{"formula": "fluorine interstitial (F_i) in amorphous Ga-Zn oxide with Ga:Zn = 1:1", "case": "mean over sites, Fermi level at the conduction band minimum, against ½F2", "xc": "DFT (r2SCAN)", "remark": "a learned potential made the glass; not checked against measurements", "E_f (q = -1) [eV]": -3.59}